DFT results

[PET-OMat-S (machine-learned potential)] Ti2MnPd3Cd2 (Fmmm) (remark: doubtful: the cell and its end members may not have kept one structure): TiMn2Cd–TiPd2Cd mixing energy (P4/mmm endmembers as reference) = 20.20 meV atom⁻¹
[PET-OMat-S (machine-learned potential)] CdMnPdTi (Pmmm, orthorhombic) (remark: doubtful: the cell and its end members may not have kept one structure): TiMn2Cd–TiPd2Cd mixing energy (P4/mmm endmembers as reference) = 3.876 meV atom⁻¹